Simulation summary

Within r2SCAN + T-matrix and Boltzmann transport, a substitutional Ti impurity in cubic diamond (C) (charge state 0, defect concentration 1×10²⁰ cm⁻³, T = 300 K, within the RTA) (remark: this method missed its lab check) is found to have a frequency below which phonons contribute 50% of κ_L of 4.8 THz and a MFP at the 50% point of the phonon thermal conductivity accumulation function of 1800 nm.

Within ωB97M-V/SMD//B3LYP-D4, Si–Si bond rupture in aqueous medium with F⁻ as the etching species (silicon represented by the cluster Si(OH)3–SiH3) (no further explicit waters, etchant at 1 mol/L, associative path) (remark: this method missed its lab check; with so few waters the separated reactants lie too high, so the etchant seems too reactive) is found to have a Gibbs free energy barrier at 25 °C (largest rise from the reactants or any preceding minimum) of 17.5 kJ/mol and a per-bond log10 TST rate (rate in s⁻¹) for 1 M etchant at T = 25 °C of 9.7.

the gas-phase reaction BiPh3 + HF → BiPh2F + C6H6 was studied in CCSD(T)//PBE0-D3(BJ) (remark: not checked against measurements), where its ΔrH(298 K) equals -48.4 kJ/mol.

Within r2SCAN-D4//ωB97X-D3(BJ), the gas-phase ion-pair formation e⁻ + InF(OH)2 → In(OH)2⁺ + F⁻ + e⁻ (remark: not checked against measurements) is found to have a 0 K thermochemical threshold energy of 9.01 eV.

Within transition-state theory on rev-vdW-DF2//r2SCAN+rVV10, MoO2Br2 adsorbed on a full inhibitor layer of acetic acid (bound by AcOH → C2H3O* + O* + ½ H2; 3.9 per nm²), less one molecule per cell, on clean Mo(110) surface (lateral cell area: 1.54 nm²) (remark: not checked against measurements; with estimated vibrations) is found to have an Arrhenius activation energy of molecular desorption at 400 °C of 2.52 eV, a base-10 logarithm of the rate constant for desorption of the intact molecule in s⁻¹ at 250 °C of -6.1, a base-10 logarithm of the rate constant for desorption of the intact molecule in s⁻¹ at 400 °C of -0.7 and a base-10 logarithm of the rate constant for desorption of the intact molecule in s⁻¹ at 550 °C of 2.7.

Within r2SCAN, an O atom (bonded to 1 In, 2 Ga and 1 Zn; 3.49 Å from the defect) at an O vacancy holding one H (charge +1; as H on metal; the missing O was bonded to 1 Ga and 2 Zn; nearest metals Ga at 1.6 Å, Zn at 2.0 Å, Zn at 2.1 Å, Zn at 3.4 Å and Ga at 3.6 Å) in amorphous InGaZnO4 with a low mass density of 5.24 g cm⁻³ (remark: such values missed their lab check; a learned potential made the glass) is found to have a ¹⁷O NMR quadrupolar coupling parameter C_Q of 3.73 MHz and an EFG tensor asymmetry of 0.55.

Within ωB97X-D3(BJ), gaseous W(HCOO)F5 is found to have a dipole moment μ of 2.67 D.

Within PBEsol + Boltzmann transport, tetragonal ScCu2Si2 [No. 139] (remark: the same calculation in r2SCAN missed its lab check) is found to have a ρ_ph along the a axis at 373 K of 12.0 uOhm cm, a phonon-limited electrical resistivity along c at 373 K of 13.1 uOhm cm and an orientationally averaged phonon-limited resistivity at 373 K of 12.3 uOhm cm.

crystalline InP (F-43m) containing 6.25 Si_P impurities per hundred P sites (1.2×10²¹ cm⁻³) (periodic doping with neutral atoms, cell held at the pristine r2SCAN+rVV10 size and shape) was studied in r2SCAN (remark: the same calculation in HSE06 missed its lab check), where its SOC correction to m*_opt for the undoped host with rigid bands filled to the same hole density equals 4 %.

Within ωB97X-D3(BJ), the gas-phase protolysis InCp + HCOOH → In(HCOO) + CpH is found to have a r(In–C) of the reacting bond in the first reactant of 2.59 angstrom, a BO_Mayer(In–C) of the reacting bond in reactant 1 of 1.35, a Hirshfeld partial charge on the In atom of the first reactant of 0.23 e, an internuclear distance of the reacting H–O bond in the second reactant of 0.97 angstrom and a second-reactant Mayer bond order for the H–O bond that undergoes reaction of 0.95.

Within r2SCAN+rVV10, polar o-phase Hf0.5Zr0.5O2 (Pca2_1) doped with Sc on 6.25% of cation sites, with 1.56% of the O sites vacant for charge compensation and a further 1.56% vacant uncompensated (mechanically free, single Hf15Zr15Sc2O62 SQS, monodomain, long axis as 1, polarization as 3, sign of P taken from the fluorite reference) is found to have a clamped-ion contribution to the piezoelectric constant e33 of 0.60 C m⁻², an internal-strain contribution to the piezoelectric constant e33 of -2.11 C m⁻² and a clamped-ion component C33 of the elastic tensor of 429 GPa.

RuO4 adsorbed on a full inhibitor layer of HCOOH (bound by HCOOH → CHO2* + ½ H2; 6.7 per nm²) on clean Cu(111) surface (lateral cell area: 1.48 nm²) was studied in transition-state theory on rev-vdW-DF2//r2SCAN+rVV10 (remark: not checked against measurements; the inhibitors move aside, over an unknown barrier; with estimated vibrations), where its Arrhenius activation energy of molecular desorption at 250 °C equals 0.89 eV, its base-10 logarithm of the rate constant for desorption of the intact molecule in s⁻¹ at 150 °C equals 6.4, its base-10 logarithm of the rate constant for desorption of the intact molecule in s⁻¹ at 250 °C equals 8.4 and its base-10 logarithm of the rate constant for desorption of the intact molecule in s⁻¹ at 350 °C equals 9.8.